{"formula": "the gas-phase dissociative electron attachment e⁻ + TiCl3(NC4H8) → TiCl3⁻ + NC4H8", "case": "ligand: pyrrolidino", "xc": "PBE0-D3(BJ)//ωB97X-D3(BJ)", "remark": "not checked against measurements", "thermochemical threshold E_th(0 K) [eV]": 0.95}
{"formula": "amorphous InGaZnO4", "case": "In atom (bonded to 6 O; 3.84 Å from the defect) at an O vacancy holding one H (charge +1; as H on metal; the missing O was bonded to 1 In and 3 Ga; nearest metals Ga at 2.0 Å, Ga at 2.3 Å, Ga at 2.4 Å, In at 2.5 Å and Ga at 3.7 Å)", "xc": "LAK on r2SCAN geometries", "remark": "such values missed their lab check, which had only other elements; a learned potential made the glass", "C_Q(¹¹⁵In) [MHz]": -187}
{"formula": "Rb4Au7Sn2", "sg": "#166", "case": "crystal structure from r2SCAN", "xc": "LAK + Boltzmann transport with a constant mean free path", "remark": "the same calculation in r2SCAN missed its lab check", "n_H(295 K) from the magnitude of the mean Hall coefficient [×10²² cm⁻³]": 0.459, "ratio of Hall mobility to mean free path (in nm) at 295 K [cm²/(V s)]": 2.96}
{"formula": "amorphous indium gallium zinc oxide with an atomic ratio of In:Ga:Zn = 10:1:1", "case": "O atom (bonded to 4 In; 3.04 Å from the defect) at an O vacancy holding one H (charge -1; as H on metal; the missing O was bonded to 3 In; nearest metals In at 2.1 Å, In at 2.1 Å, In at 3.1 Å, In at 3.6 Å and Ga at 3.7 Å)", "xc": "r²SCAN", "remark": "not checked against measurements; a learned potential made the glass; it may ionize in a larger cell; metals trap two of the electrons, and in HSE06 such forms are almost never as stable as charge +1; includes a lasting rearrangement of the glass; without the cell's charged background, about 0.2 eV higher per unit of positive charge; with the core hole its sign may differ", "initial-state O 1s core-level binding energy shift relative to the O average in the defect-free film [eV]": 0.10, "O 1s binding energy shift in the initial-state approximation, relative to the same atom without the defect [eV]": 0.04}